First-principles data

* CNH₂* → NH₂* + C* on Ru(0001): harmonic transition-state theory on rev-vdW-DF2 (remark: this method missed its lab check on barriers) log₁₀ of the forward rate constant kf (s⁻¹) at 200 °C -0.4, log₁₀ of the forward rate constant kf (s⁻¹) at 300 °C 2.1, log₁₀ of the forward rate constant kf (s⁻¹) at 400 °C 3.9, 300 °C reverse rate constant per site at unit coverages, log10(k/s⁻¹) 0.8